| Compound | Case | Theory | Remark | Activation barrier from the adsorbed reactant [eV] |
|---|---|---|---|---|
| surface reaction Mo((CH3)3CN)2(N(CH3)2)2* -> Mo((CH3)3CN)2(CH3NCH2)(N(CH3)2)* + H* on CH3/Mo(321) at 5.4 CH3 per nm² | lateral cell area: 1.67 nm² | rev-vdW-DF2 | this method missed its lab check on clean surfaces' barriers; the layer rearranges into a higher form than its reference, and a lower one may exist; an adsorbed state may be short-lived; the barrier may be far too high, as the path may not begin at the reactant's lowest pose; the search may have missed a lower arrangement of the layer | 1.11 |
| reaction Ir(MeCp)(cod)* → Ir(cyclo[CCH2CH2CHCHCH2CH2CH])(MeCp)* + H* on Ir(211) precovered with 5.5 H per nm² | 1.82 nm² cell, cod: 1,5-cyclooctadiene | rev-vdW-DF2 | this method missed its lab check on clean surfaces' barriers; an adsorbate's ring lies on the surface, and has nearly left its metal; the barrier may be far too high, as the path may not begin at the reactant's lowest pose | 0.64 |